Calculated properties

Task: estimate the r2SCAN meta-GGA result for the neutral V_C defect (next to 4 Ta and 1 Ti) in Ta3TiC3Si in Cm (24-atom cell, chemical potentials of the pure elements) (remark: doubtful: it includes the strain energy of another functional's geometry).
Answer: E_f 1.8 eV

Task: estimate the r2SCAN+D3(BJ)-ATM result for the Ra2TeF2 (100) surface in I4/mmm (4.4 Å thick film).
Answer: electron affinity 1.3 eV

Task: estimate the r2SCAN meta-GGA result for the Sc2Co3Al (10-10) surface in P6_3/mmc (13.0 Å thick film) (remark: doubtful).
Answer: E_vac − EF 3.5 eV

Q: What does r2SCAN meta-GGA give for Ti3VC3 in Cmcm?
A: The density of states N(E) averaged over approximately EF ± 0.4 eV is 0.426 states/eV per atom.

Q: What does B3PW91 give for Ag substituting for Sc in wolframite-type ScTaO4 in P2/c (1 in 4)?
A: The calculated widest band gap in the vicinity of the Fermi level is 2.961 eV, the calculated gap between the highest occupied and lowest unoccupied levels is 1.873 eV, the net magnetic moment of the simulation cell (spin only) is 2 μB and the maximum local spin moment is 0.805 μB.

Q: What does r2SCAN meta-GGA give for Ru2O5 in C2/c?
A: The density of states N(E) averaged over approximately EF ± 0.4 eV is 0.607 states/eV per atom.

Q: What does HSE06 hybrid DFT give for the S_N defect (next to 2 Fe) in Ca2FeN2 in C2/m (on 1 of 12 sublattice sites) (remark: not the ground state; doubtful: the cells may be in different spin or electronic states, so their differences needn't come from the stated change)?
A: The net magnetic moment of the simulation cell (spin only) is 17 μB and the maximum local spin moment is 3.042 μB.

Q: What does DFT (PBEsol) give for the In_Al defect in Zr3AlC2 MAX phase in P6_3/mmc (on 1 of 6 sublattice sites)?
A: The density of states N(E) averaged over approximately EF ± 0.4 eV is 0.309 states/eV per atom.